* Ag₃O₄(1 1 1̄) surface [P2₁/c], terminated by O (out of AgO) over Ag (out of AgO) and O: r2SCAN mean of the two principal surface stresses (tension positive) 0.5 N/m
* ErMn₂(101̄0) surface [P6₃/mmc], terminated by Er₂Mn over Mn: r2SCAN mean of the two principal surface stresses (tension positive) 1.4 N/m
* cubic Laves phase YbRh₂(1 1 1) surface, terminated by a half layer of Rh over Yb: r2SCAN mean of the two principal surface stresses (tension positive) 2.5 N/m
* Sc₃NiSi₃(0 0 1) surface [C2/m], terminated by ScSi over Sc: r2SCAN mean of the two principal surface stresses (tension positive) 1.9 N/m
* orthorhombic Ti₃Sn(1 1 0) surface, terminated by Ti over Sn: r2SCAN mean of the two principal surface stresses (tension positive) 1.3 N/m
* NdOCl [P4/nmm], (001) surface, ending in Cl over Nd: r2SCAN (remark: 4f levels left out) mean of the two principal surface stresses (tension positive) 1.7 N/m
* KCu4S3 [P4/mmm], (001) surface, ending in half a plane of K over S: r2SCAN mean of the two principal surface stresses (tension positive) -0.1 N/m
* TbPt₂Sn(101̄0) surface [P6₃/mmc], terminated by a half layer of Sn over TbPt₂: r2SCAN mean of the two principal surface stresses (tension positive) 1.4 N/m